First-principles data

Cu3Co3La2 (space group Pmmm, No. 47) was studied in DFT-LDA (remark: doubtful), where its formation energy equals 0.2 eV/atom.
Within PBE+D3(BJ), Fe4STe3 (space group I4mm, No. 107) is found to have a volume of 19 Å³/atom.